| Compound | Space group | Case | Theory | Remark | Result |
|---|---|---|---|---|---|
| a free-standing (011) film of 3 cation layers cut from non-polar orthorhombic (Pbcn) HfO2 | - | indexed on a 4.9 × 5.7 × 5.2 Å cell, bare | HSE06 on r2SCAN+rVV10 geometries | not checked against measurements; it may have no barrier to the lower form; only metastable; the k-mesh can miss a band edge | electron affinity (EA) from the bulk conduction band minimum, higher-vacuum-level face 1.38 eV; E_vac − E_CBM(bulk) at the face with the lower vacuum level 1.23 eV |
| [TaO(C6H5O7)(OH)2]²⁻ anion in water | - | distorted octahedral, singlet, ligand bound by 1 alcohol O and 2 carboxyl O, protonated at carboxyl O; ligand, in any protonation state: citrate | ωB97M-V/SMD//B3LYP-D4 with no outer waters | - | Ta charge in Knizia's intrinsic atomic orbital scheme 1.87 e; total IAO partial charge on citrate -2.10 e; ⟨q_IAO⟩ of the OH ligands -0.46 e; oxo ligand charge (IAO) -0.84 e; partial charge on the most positive H atom from intrinsic atomic orbital analysis 0.398 e |
| 3C-SiC(001)-2×1:H | - | reaction CH4(g) + H* → CH3* + H2(g) (exchange with a surface group; the two bonds swap partners) at a surface Si atom, slab model with a 1.52 nm² lateral cell | r2SCAN+rVV10 | - | zero-point energy correction to the activation energy from the adsorbed state -0.07 eV; ZPE correction to the transition state energy, referenced to the separated reactants -0.05 eV; change in zero-point energy on adsorption, before reaction 0.02 eV; ZPE correction to the reaction energy, separated reactants → separated products -0.16 eV |
| intermediate formed when Pt(CH2CHCH2)2 undergoes gas-phase ligand exchange with AlH3 to yield PtH(CH2CHCH2) and AlH2(CH2CHCH2) | - | in the singlet state, with the new bonds and those yet to be cleaved | ωB97X-D3(BJ) | - | length of the Pt–C bond that is cleaved in the reaction 2.20 Å; Mayer bond order of the Pt–C bond broken in the reaction 0.92; length of the Al–H bond that is cleaved in the reaction 1.94 Å; Mayer bond order of the Al–H bond broken in the reaction 0.32; platinum–hydrogen distance for the bond that the reaction forms 1.64 Å; MBO(Pt–H) for the bond formed during the reaction 0.64 |
| bare GaAs(110) | - | C atom (bonded to 3 H and C) of intact adsorbed Pt(MeCp)Me3, coverage 0.74 per nm² | PBEsol ΔSCF on r2SCAN+rVV10 geometries | not checked against measurements; partly dissociated, with a bond stretched by over 18% | core-level C 1s binding-energy shift (relative to C bonded to 3 H and C in gaseous Pt(MeCp)Me3) -0.94 eV |
| sapphire (aluminum oxide) | - | defect pair of a La atom occupying an Al lattice site and a F atom occupying an O lattice site, charge 0, spin 1/2, about C1 symmetry, nucleus: Al with 5 O at 1.81 to 2.03 Å, with the most spin | PBEsol on HSE06 geometries | this charge is never the stable one; the isotropic part lacks core polarization | ²⁷Al isotropic hyperfine coupling constant 661 MHz; ²⁷Al dipolar hyperfine coupling b (A∥ = a_iso + 2b) 27.1 MHz |
| rutile TiO2 | P42/mnm | Pd on Ti's site, charge +2, spin 1, about Cs symmetry, nucleus: O with 1 Pd at 1.95 Å and 2 Ti at 1.95 to 1.97 Å, 2.97 Å from the atom with the most spin, mean of 2 alike | PBEsol on HSE06 geometries | a lower, rearranged state exists | a_iso(¹⁷O) -0.26 MHz; uniaxial hyperfine constant b of the oxygen-17 nucleus (A∥ = a + 2b) 3.48 MHz; ¹⁷O CQ -5.58 MHz; net spin within the atom's Voronoi cell 0.061 electrons |
| α-cristobalite SiO2(101) with 4.9 single silanols per nm² | - | band of the symmetric Si-N stretch of N bonded to two C and Si (mixed with the symmetric N-C stretch of CH3 bonded to N; one mode per cell) at the reacting site after the step O-SiMe3* + SiH(NMe2)3 → O-SiH(NMe2)2* + SiMe3(NMe2) (earlier: SiMe3(NMe2) binds at O-H and loses NMe2 as HNMe2), 1.6 nm² cell | DFT (PBEsol) | the product may have lower forms | mean length of the bonds involved in the stretch 1.750 Å |
| interstitial H in a non-crystalline In-Sn-Zn mixed oxide (In:Sn:Zn = 1:1:1 by moles of metal) | - | simulation cell of 150 atoms, sample ID 1 | HSE06 + transition-state theory with r2SCAN prefactors | a learned potential made the glass; the activation energy is too high, to judge by measurements on In-Ga-Zn oxides | base-10 logarithm of the defect diffusivity in cm²/s at 100 °C in the +1 charge state -21.6; base-10 logarithm of the defect diffusivity in cm²/s at 200 °C in the +1 charge state -17.3; base-10 logarithm of the defect diffusivity in cm²/s at 300 °C in the +1 charge state -14.6; base-10 logarithm of the defect diffusivity in cm²/s at 400 °C in the +1 charge state -12.7 |
| clean cobalt (0001) surface | - | ordered monolayer of the phosphonic acid C7H9O3P (R-PO(OH)2 → RPO3H* + ½ H2, R = benzyl), 2-molecule cell, 4.76 molecules/nm² | rev-vdW-DF2 | - | average number of bonds to the surface 3 per molecule; average O(molecule)–Co(surface) bond distance 2.11 Å |
| gallium antimonide | No. 216 | PKA on the Sb sublattice, [0.17 -1 0.01] recoil in a 144-atom cell at 0 K, 4-fold Ga coordination, launched 48° from the vector to a bonded neighbour, initial line of flight passing 1.8 Å from the Ga atom 4.8 Å ahead | r2SCAN molecular dynamics | - | maximum kinetic energy of any atom other than the PKA at a recoil energy of 17.2 eV 2.2 eV; maximum kinetic energy of any atom other than the PKA at a recoil energy of 18.8 eV 3.3 eV; maximum kinetic energy of any atom other than the PKA at a recoil energy of 20.6 eV 4.6 eV |
| clean tantalum (110) surface | - | ordered monolayer of the phosphonic acid C6H2F5O3P (R-PO(OH)2 → RPO3H* + ½ H2, R = pentafluorophenyl), 2-molecule cell, 3.72 molecules/nm² | rev-vdW-DF2 | this kind of calculation missed its lab check; such changes were mostly too negative | change in work function after coating (Δφ) -0.99 eV |